We ran r2SCAN on V_F^{0} (next to 1 Li, 1 Na and 2 Y) in orthorhombic ordered Na0.5Li0.5YF4 in Cmcm (pure-element reservoirs, 24-atom supercell) and found that its formation energy is 6.92 eV.